Simulation summary

Compound  Space group  Theory  Electron mobility in the photodiode [cm² V⁻¹ s⁻¹]  Hole mobility in the photodiode [cm² V⁻¹ s⁻¹]
tetragonal ZnGa2SiAs4  I-42m, #121  AMSET (on HSE06's bands)  1543.9  315.9